Computed values

- gaseous ReCl5, name: rhenium pentachloride: binary-encounter-Bethe (BEB) theory on G0W0 levels//ωB97X-D3(BJ) (remark: not checked against measurements) total electron ionization cross section at 70 eV 22.2 Å², total electron ionization cross section at 100 eV 21.3 Å², total electron ionization cross section at 200 eV 16.5 Å², total electron ionization cross section at 500 eV 9.47 Å², total electron ionization cross section at 1000 eV 5.69 Å²